First-principles data

monoclinic Al3Co5O12 (Pc); r2SCAN meta-GGA; total magnetic moment per atom: 0.00 μ_B/atom
Sr2(SO4)F2 (I-42m); r2SCAN meta-GGA; total magnetic moment per atom: 0.00 μ_B/atom
monoclinic Co3Se4O10Cl2 (C2/m); r²SCAN+U; total magnetic moment per atom: 0.16 μ_B/atom
buetschliite (K2CaC2O6); DFT (PBE); total magnetic moment per atom: 0.00 μ_B/atom